- clean As-terminated Si(001)-(2×1), neutral Al atom on Si's site, 2.36 nm² surface cell: rev-vdW-DF2//r2SCAN+rVV10 (remark: r2SCAN+rVV10 missed its lab check) layer-9-to-layer-2 segregation energy, negative values favour segregation -0.58 eV, segregation energy from layer 9 to layer 3 (between dimer rows), negative if favorable -0.31 eV, energy of the atom in the fourth layer between the dimer rows relative to the ninth layer -0.15 eV, E_seg(9→4), site below a dimer row, negative = favourable 0.19 eV, segregation energy from the ninth to the sixth atomic layer, negative if favourable -0.01 eV
- 4H-carborundum, B-Ga pair (B_C–Ga_Si), lowest-energy structure taken separately for each charge: DD-r2SCAN (remark: not checked against measurements) minimum principal component of the elastic dipole tensor, charge state -1, Fermi level at the valence band maximum (positive for expansion) 6.5 eV, middle principal elastic dipole moment at charge -1, Fermi level at VBM (sign convention: positive expands the crystal) 14.3 eV, largest principal elastic dipole component, q = -1, Fermi level referenced to and set at the VBM (positive sign for lattice dilation) 18.9 eV
- NHN* → NH* + N* on Ir(100): rev-vdW-DF2 (remark: this method missed its lab check) energy barrier for the surface reaction from the adsorbed initial state 0.51 eV
- hydroxylated bixbyite Y2O3(111), with 3.1 bridging OH per nm², etch step HCl(g) → Cl (on 1 Y) + H (on 1 O) (HCl splitting its H-Cl bond, starting over Y and O), 1.94 nm² surface cell: rev-vdW-DF2//r2SCAN+rVV10 (remark: not checked against measurements) reaction energy with the separated reactants as the zero of energy -2.03 eV
- 4-atom Nb cluster on CH₃-terminated Si(111), with one CH₃ per top-layer Si atom, adsorbed without reacting with the surface: HSE06+D3(BJ)//r2SCAN+rVV10 (remark: the same calculation in r2SCAN+rVV10 missed its lab check; may include a change of the surface itself; rests on an intact structure that is metastable against reacting with the surface) heaped or upright minus flat-lying energy difference -0.04 eV
- rutile tin(IV) oxide (space group P4₂/mnm), La-for-Sn substitution (La_Sn), charge state -1, free-carrier scattering neglected, defect concentration 1 × 10²⁰ cm⁻³, directionally averaged: r2SCAN + T-matrix and Boltzmann transport (remark: this method missed its lab check on dopants that give free carriers) κ_lat at 300 K with the defects modeled as pure mass disorder 46.5 W/mK
- beta-Ga2O3 (space group C2/m), Al on Ga's site next to Ti on Ga's site, charge 0, spin 1/2, on the Ga site with 6 O at a mean 2.00 Å and the Ga site with 6 O at a mean 2.00 Å, about C1 symmetry, nucleus: O with 2 Ga at 1.82 to 1.93 Å and 1 Ti at 2.01 Å, 2.01 Å from the atom with the most spin: DD-PBE0 on HSE06 geometries ¹⁷O hyperfine coupling (Axx + Ayy + Azz)/3 5.10 MHz, A_dip(¹⁷O) (A∥ = A_iso + 2A_dip) -2.17 MHz, net spin within the atom's Voronoi cell 0.019 electrons
- clean 2×1 surface of pseudomorphic Si₀.₇₅Ge₀.₂₅(001) with the Si in-plane lattice parameter (in-plane strain −1.0%), reaction Ga (adatom) + Si (top layer) → Ga (top layer) + Si (adatom) (an adatom's exchange into the top layer), 2.36 nm² surface cell: transition-state theory on HSE06-D3(BJ)//r2SCAN+rVV10 (remark: not checked against measurements; a bare dimer is flat rather than buckled in some state; one random arrangement of the alloy) log10(k/s⁻¹) at 400 °C 2.2, log10(k/s⁻¹) at 600 °C 4.6, log10(k/s⁻¹) at 800 °C 6.1, log10(k/s⁻¹) at 1000 °C 7.2